First-principles data

S at the coincidence interface of Ru(0001) with Ti-terminated TiN(111), substituting for Ru 1.2 Å from the interface plane, one solute atom per 1.01 nm², matched at 16:13 surface cells, rotated by 13.9°, TiN strained by 0.3% and 0.3%
functional: r2SCAN
remark: not checked against measurements; an idealized interface, with no sites tried inside the TiN
solute segregation energy, referenced to a substitutional site in bulk Ru (negative values favour segregation): -1.88 eV

clean Si(100) p(2×2) with asymmetric dimers, etch step CH3F(g) → CH3 (on 1 Si) + F (on 1 Si) (CH3F breaking its C-F bond), simulation cell with a 1.18 nm² cross-section parallel to the surface
functional: r2SCAN+rVV10
remark: not checked against measurements
intrinsic barrier from the adsorbed state: 0.14 eV
energy of the transition state relative to the isolated reactants: -0.36 eV
Ea,rev: 3.45 eV
overall energy barrier (largest energy rise from any state to any later state): 0.14 eV

alpha-Al2O3 (R-3c), N_{O}-H_{i} pair, charge -1, spin 1/2, about C1 symmetry, nucleus: O with 4 Al at 1.87 to 1.99 Å and 1 H at 2.04 Å, 2.04 Å from the atom with the most spin
functional: r2SCAN on HSE06 geometries
remark: this charge is never the stable one
¹⁷O quadrupolar coupling constant CQ: 2.17 MHz
site spin magnetisation (Voronoi-cell integration): 0.052 electrons

In-Ga-O in the amorphous phase (In:Ga at. ratio 3:1), Ga atom (bonded to 4 O; to 5 O without the defect; 2.50 Å from the defect) at an O vacancy holding one H (charge -1; as H on metal; the missing O was bonded to 2 In and 2 Ga; nearest metals Ga at 2.0 Å, In at 2.2 Å, In at 2.4 Å, Ga at 2.5 Å and Ga at 3.3 Å)
functional: r2SCAN
remark: not checked against measurements; a learned potential made the glass; it may ionize in a larger cell; metals trap two of the electrons, and in HSE06 such forms are almost never as stable as charge +1; includes a lasting rearrangement of the glass; without the cell's charged background, about 0.2 eV higher per unit of positive charge; with the core hole its sign may differ
Ga 1s binding energy shift in the initial-state approximation, relative to the Ga mean in the pristine film: -0.05 eV
initial-state Ga 1s core-level shift (CLS) from the same atom's binding energy in the pristine structure: 0.04 eV

elementary step CH2C(C)CH2* + * → CH2CC* + CH2* on Ru(10-11)
functional: harmonic transition-state theory on optB88-vdW//rev-vdW-DF2
remark: the same calculation in rev-vdW-DF2 missed its lab check on barriers
decadic logarithm of the forward rate coefficient in s⁻¹ at 200 °C: 5.4
decadic logarithm of the forward rate coefficient in s⁻¹ at 300 °C: 6.8
decadic logarithm of the forward rate coefficient in s⁻¹ at 400 °C: 7.8
log10 of the reverse rate constant in s⁻¹ at 300 °C, per site at unit coverages: 5.7

Pt(CH3)2(CO)2 adsorbed on Si-terminated PtSi(011) (axes b < a < c)
functional: detailed balance with unit sticking on r2SCAN+rVV10//rev-vdW-DF2
remark: the same calculation in rev-vdW-DF2 missed its lab check on binding energies
log10(k_des/s⁻¹) at 200 °C: 0.9
log10(k_des/s⁻¹) at 300 °C: 3.8
log10(k_des/s⁻¹) at 400 °C: 5.8

AlN(0001) with 0.75 ML NH2 + 0.25 ML NH3 on the surface Al atoms, ethanol adsorbed, 1.00 nm² supercell, gas pressure 10 Pa
functional: transition-state theory on ωB97M-V//r2SCAN+rVV10
remark: not checked against measurements; the polar slab has an unscreened field
log10 of the equilibrium fractional coverage by the intact molecule at 250 °C, ignoring reactions: -8.3

[Ce(OH)(H2O)7]3+ in water, triangular dodecahedron, spin multiplicity 1
functional: ωB97M-V/SMD//B3LYP-D4 with no outer waters
HOMO energy: -12.129 eV
E_LUMO (possibly a diffuse state): -2.389 eV
gas-to-solution transfer energy (continuum solvent model): -1898.4 kJ mol⁻¹
dipole moment about the center of mass: 11.08 D